Calculated properties

When monoclinic Ge$_{2}$SSnTe$_{3}$ (space group Cm, No. 8) is calculated with GGA-PBEsol, the bulk elastic modulus is 35 GPa. When monoclinic At$_{2}$Br (space group C2, No. 5) is calculated with r²SCAN+D3(BJ), the computed band gap is 1.08 eV. We ran GGA-PBEsol on tetragonal GeSi$_{7}$Ta$_{4}$ (space group P4mm, No. 99) and found that its electron-phonon resistivity at 300 K is 10.2 μΩ·cm. When LuSi2TaO8 (space group I-4) is calculated with PET-OMAD-S (machine-learned potential) (remark: without LO-TO splitting), the maximum zone-center phonon frequency (no LO-TO splitting) is 858 cm-1.